1. B4 Nb1 Ti2 (space group Imm2): r²SCAN bulk modulus 251 GPa
2. Cl2 F1 H1 Sr2 (space group P4/nmm): r²SCAN bulk modulus 48 GPa
3. Br1 Te1 Y1 (space group Pmmn): r2SCAN+rVV10 bulk modulus 24 GPa
4. Ge2 Ir3 Sr1 (space group P6/mmm): r²SCAN bulk modulus 174 GPa